{"compound": "pristine CoSi2(111) terminated by a complete Si–Co–Si triple layer", "system": "C atom (bonded to N and 3 C; C-N 1.49 Å, C-C 1.53 Å) of intact adsorbed SiH2(NHtBu)2, adsorbed at a surface density of 0.91 × 10¹⁴ per cm²", "method": "r2SCAN on r2SCAN+rVV10 geometries", "remark": "at best metastable, as a reacted form is lower; the hole is probably overscreened in this small cell", "net Bader charge of the core-ionized carbon atom, core-hole charge included [e]": -0.68, "extra electrons in the adsorbate's Bader volumes with the core hole relative to the ground state (overestimate of charge transfer)": 0.32}
{"compound": "dehydrated a-SiO2 surface carrying free OH groups (1.4 per nm²) alongside strained, exposed Si atoms", "system": "C atom (in C2H6Ga; bonded to 3 H and Ga; one of 2 alike) of reacted GaMe3 (split into C2H6Ga (on O) and CH3 (on Si)), adsorbed at a surface density of 0.69 × 10¹⁴ per cm²", "method": "r2SCAN on r2SCAN+rVV10 geometries", "remark": "one small patch, and a learned potential made the glass; the surface is metastable, as it has a lower form; other products may be lower", "ground-state partial charge on C from Bader analysis [e]": -0.40, "net Bader charge of the core-ionized carbon atom, core-hole charge included [e]": -1.23, "extra electrons in the adsorbate's Bader volumes with the core hole relative to the ground state (overestimate of charge transfer)": 0.11, "highest minus lowest initial-state C 1s core-level shift (CLS) among like atoms [eV]": 0.14}
{"compound": "gaseous tetramethoxotitanium (Ti(OMe)4)", "system": "C atom (bonded to 3 H and O; one of 4 alike), isolated molecule", "method": "r2SCAN on r2SCAN+rVV10 geometries", "ground-state partial charge on C from Bader analysis [e]": 0.54, "net Bader charge of the core-ionized carbon atom, core-hole charge included [e]": -0.55}
{"compound": "pristine monoclinic HfO2(-111)", "system": "C atom (in C5HF6O2; bonded to H and 2 C) of reacted hexafluoroacetylacetone (enol) (split into C5HF6O2 (on Hf) and H (on O)), adsorbed at a surface density of 0.76 × 10¹⁴ per cm²", "method": "r2SCAN on r2SCAN+rVV10 geometries", "remark": "other products may be lower", "ground-state partial charge on C from Bader analysis [e]": 0.23, "net Bader charge of the core-ionized carbon atom, core-hole charge included [e]": -1.22, "extra electrons in the adsorbate's Bader volumes with the core hole relative to the ground state (overestimate of charge transfer)": 0.17}
{"compound": "clean NiSi(010) surface (indexed in Pnma with b as the shortest axis)", "system": "C atom (bonded to O and Mo; one of 4 alike) of intact adsorbed Mo(CO)6, adsorbed at a surface density of 0.89 × 10¹⁴ per cm²", "method": "r2SCAN on r2SCAN+rVV10 geometries", "remark": "the thin slab distorts; the surface is metastable, as it has a lower form; at best metastable, as a reacted form is lower; a bond of the surface opens", "ground-state partial charge on C from Bader analysis [e]": 0.90, "net Bader charge of the core-ionized carbon atom, core-hole charge included [e]": 0.26, "extra electrons in the adsorbate's Bader volumes with the core hole relative to the ground state (overestimate of charge transfer)": 0.90, "highest minus lowest initial-state C 1s core-level shift (CLS) among like atoms [eV]": 0.21}
{"compound": "Ru(0001) surface with a monolayer of hydrogen adsorbed at fcc hollow sites", "system": "C atom (in C9H24NO3Si, which has no bond to the surface; bonded to 2 H, C and Si) of reacted (3-aminopropyl)triethoxysilane (turned into C9H24NO3Si (with H from the slab, with no bond to the surface)), adsorbed at a surface density of 0.63 × 10¹⁴ per cm²", "method": "r2SCAN on r2SCAN+rVV10 geometries", "remark": "other products may be lower; the hole is probably overscreened in this small cell", "net Bader charge of the core-ionized carbon atom, core-hole charge included [e]": -1.41, "extra electrons in the adsorbate's Bader volumes with the core hole relative to the ground state (overestimate of charge transfer)": 0.21}
{"compound": "clean W(110) surface", "system": "C atom (bonded to H and 2 C, and to W of the surface; one of 2 alike) of intact adsorbed PhSH, adsorbed at a surface density of 0.88 × 10¹⁴ per cm²", "method": "r2SCAN on r2SCAN+rVV10 geometries", "remark": "at best metastable, as a reacted form is lower", "ground-state partial charge on C from Bader analysis [e]": -0.20, "net Bader charge of the core-ionized carbon atom, core-hole charge included [e]": -1.25, "extra electrons in the adsorbate's Bader volumes with the core hole relative to the ground state (overestimate of charge transfer)": 0.85}
{"compound": "gaseous N,N-dimethylpropylamine (NMe2Pr)", "system": "C atom (bonded to 3 H and N; one of 2 alike), free molecule", "method": "r2SCAN on r2SCAN+rVV10 geometries", "ground-state partial charge on C from Bader analysis [e]": 0.36, "net Bader charge of the core-ionized carbon atom, core-hole charge included [e]": -0.74}
{"compound": "clean (0001)-oriented α-Al2O3 surface", "system": "C atom (bonded to H, N and C; one of 2 alike) of intact adsorbed pyridine, adsorbed at a surface density of 0.73 × 10¹⁴ per cm²", "method": "r2SCAN on r2SCAN+rVV10 geometries", "remark": "less sure, as electrons probably drifted into a level that the hole pulls down", "net Bader charge of the core-ionized carbon atom, core-hole charge included [e]": -0.69, "extra electrons in the adsorbate's Bader volumes with the core hole relative to the ground state (overestimate of charge transfer)": 0.22}
{"compound": "Mo(110)-(2×1)-O (θ = 1/2, 3-fold hollow sites)", "system": "C atom (in C4H10AlO; bonded to 3 H and C; one of 2 alike) of reacted AlMe2(OiPr) (split into C4H10AlO (on Mo and O) and CH3 (on Mo)), adsorbed at a surface density of 0.89 × 10¹⁴ per cm²", "method": "r2SCAN on r2SCAN+rVV10 geometries", "remark": "other products may be lower", "ground-state partial charge on C from Bader analysis [e]": -0.04, "highest minus lowest initial-state C 1s core-level shift (CLS) among like atoms [eV]": 0.09}
{"compound": "β-Si3N4 (0001) facet functionalized with NH2 at 6.0/nm² and NH at 6.0/nm²", "system": "C atom (bonded to 3 H and C; one of 4 alike) of intact adsorbed Hf(OEt)4, adsorbed at a surface density of 0.67 × 10¹⁴ per cm²", "method": "r2SCAN on r2SCAN+rVV10 geometries", "ground-state partial charge on C from Bader analysis [e]": 0.03, "net Bader charge of the core-ionized carbon atom, core-hole charge included [e]": -1.09, "extra electrons in the adsorbate's Bader volumes with the core hole relative to the ground state (overestimate of charge transfer)": 0.05, "highest minus lowest initial-state C 1s core-level shift (CLS) among like atoms [eV]": 0.12}
{"compound": "pristine monoclinic ZrO2(-111)", "system": "C atom (bonded to 3 H and Si; one of 6 alike) of intact adsorbed SiMe3(NHSiMe3), adsorbed at a surface density of 0.75 × 10¹⁴ per cm²", "method": "r2SCAN on r2SCAN+rVV10 geometries", "remark": "at best metastable, as a reacted form is lower", "ground-state partial charge on C from Bader analysis [e]": -0.77, "net Bader charge of the core-ionized carbon atom, core-hole charge included [e]": -1.38, "extra electrons in the adsorbate's Bader volumes with the core hole relative to the ground state (overestimate of charge transfer)": 0.11, "highest minus lowest initial-state C 1s core-level shift (CLS) among like atoms [eV]": 0.62}
{"compound": "gaseous bis(dimethylamino)silane (SiH2(NMe2)2)", "system": "C atom (bonded to 3 H and N; one of 4 alike), free molecule", "method": "r2SCAN on r2SCAN+rVV10 geometries", "ground-state partial charge on C from Bader analysis [e]": 0.42, "net Bader charge of the core-ionized carbon atom, core-hole charge included [e]": -0.76}
{"compound": "bare Si(100) p(2×2) surface with tilted dimers", "system": "C atom (bonded to 2 F and C, and to Si of the surface; one of 2 alike) of intact adsorbed hexafluorobutadiene, adsorbed at a surface density of 0.85 × 10¹⁴ per cm²", "method": "r2SCAN on r2SCAN+rVV10 geometries", "ground-state partial charge on C from Bader analysis [e]": 0.62, "net Bader charge of the core-ionized carbon atom, core-hole charge included [e]": 0.05, "extra electrons in the adsorbate's Bader volumes with the core hole relative to the ground state (overestimate of charge transfer)": 0.45}
{"compound": "gaseous ethane (C2H6)", "system": "C atom (bonded to 3 H and C; one of 2 alike), free molecule", "method": "r2SCAN on r2SCAN+rVV10 geometries", "ground-state partial charge on C from Bader analysis [e]": 0.03, "net Bader charge of the core-ionized carbon atom, core-hole charge included [e]": -1.09}
{"compound": "bare GaN(10-10)", "system": "C atom (in C4H12NSi; bonded to 3 H and N; one of 2 alike) of reacted SiMe3(NMe2) (split into C4H12NSi (on Ga and N) and CH3 (on Ga)), coverage 1.01 per nm²", "method": "r2SCAN on r2SCAN+rVV10 geometries", "remark": "other products may be lower", "ground-state partial charge on C from Bader analysis [e]": 0.30, "net Bader charge of the core-ionized carbon atom, core-hole charge included [e]": -0.82, "extra electrons in the adsorbate's Bader volumes with the core hole relative to the ground state (overestimate of charge transfer)": 0.18}